Computed values

Q: What does HSE06 give for a (001)-oriented layered perovskite distrontium ruthenate surface in I4/mmm (6.3-Å-thick slab) (remark: doubtful: it includes the strain energy of another functional's geometry)?
A: The surface energy σ is 0.73 J m⁻².

Q: What does r2SCAN+rVV10 give for CoHfSi3 in Cmmm?
A: The average DOS within approximately ±0.2 eV of the Fermi level is 0.258 states/eV per atom.

Q: What does SevenNet-l3i5 (machine-learned potential) give for a (111)-oriented L12 Ni3Ge surface (8.1-Å-thick slab)?
A: The surface energy σ is 1.49 J m⁻².

Task: estimate the LDA result for a neutral P vacancy defect (site 2 of 2) in Ga4InP3As2 in I-4m2 (relative to the pure elements, supercell of 30 atoms) (remark: doubtful: it includes the strain energy of another functional's geometry).
Answer: formation enthalpy 3.66 eV

Q: What does r2SCAN+SOC give for Si on the In site in InZr2N in P6_3/mmc (substitution level 1/8)?
A: The average DOS within approximately ±0.4 eV of the Fermi level is 0.384 states/eV per atom.

Q: What does PBEsol give for the (11-20) surface of CrIr2Pd in R-3m (5.4 Å film)?
A: The average DOS within approximately ±0.2 eV of the Fermi level is 1.151 states/eV per atom.

Task: estimate the HISS result for the (001) surface of CaCO3-IIIb in P-1 (12.4 Å film).
Answer: calculated smallest direct gap 6.997 eV

Task: estimate the HSE06 result for a neutral Mn antisite on the Fe site (site 2 of 5) in PdPt2Fe8Mn in Pm (24-atom supercell) (remark: not the ground state; doubtful: the cells may differ in a second way, such as a distortion that only some of them made, so their differences needn't come from the stated change).
Answer: average DOS within approximately ±0.4 eV of the Fermi level 0.359 states/eV per atom, spin polarisation near the Fermi level -51.08 % and cell spin magnetic moment 59.83 μB

Task: estimate the PBEsol result for Mg3IrGa3Ge2 in P-62m.
Answer: cell volume per atom 17.4 Å3/atom

Q: What does PBEsol give for a neutral Sc antisite on the Cu site (site 1 of 2) in Cu4ScY5 in P4/mmm (relative to the pure elements, supercell of 40 atoms)?
A: The formation enthalpy is 1.48 eV.

Task: estimate the r²SCAN result for a (10-10)-oriented GaCo3Ti2 surface in P-3m1 (10.6-Å-thick slab) (remark: doubtful).
Answer: surface energy σ 2.65 J m⁻²

Q: What does r2SCAN+D4 give for neutral F at an interstitial site in ZnCdMg6O8 in C2/m (32-atom supercell)?
A: The cell spin magnetic moment is 1 μB and the largest on-site spin moment is 0.520 μB.

Q: What does WC give for Pb4Sr4S4TeSe3 in R3m?
A: The conduction-band effective mass is 0.22 m₀.

Q: What does HSE06 give for In substituting for Ga in Y5Ru2Ga in Fmmm (1 in 4)?
A: The substitution energy E_sub is 0.03 eV.

Q: What does LDA give for a neutral Mo antisite on the Te site (site 4 of 7) in Mo3TiSTe7 in Pm (24-atom supercell)?
A: The average DOS within approximately ±0.4 eV of the Fermi level is 0.567 states/eV per atom.

Q: What does TM give for a neutral N vacancy defect (site 3 of 3) in Al2In3N5 in R-3m (relative to the pure elements, supercell of 40 atoms) (remark: doubtful: it includes the strain energy of another functional's geometry)?
A: The formation enthalpy is 2.80 eV.